DFT results

MACE-MPA-0 (machine-learned potential) run on trigonal YScN₂ in P3m1, trigonal (remark: doubtful) finished: K0 = 134 GPa
DFT-PBEsol run on pyrite-type platinum diantimonide in Pa3̄, cubic finished: K0 = 121 GPa
DFT-PBEsol run on YScAlN3 in P3m1 finished: K0 = 203 GPa
PET-OMat-S (machine-learned potential) run on tetragonal Ti₂WRu₃ in P4/mmm, tetragonal finished: K0 = 236 GPa